Task: estimate the HISS result for a sheet of HgSe in Pnma (2 layers).
Answer: calculated smallest direct gap 1.584 eV and directional harmonic mean hole mass ⟨1/mh*⟩⁻¹ 0.239 mₑ
In experiments on bulk HgSe (F-43m), the band gap is 0.0 eV (zero-gap material).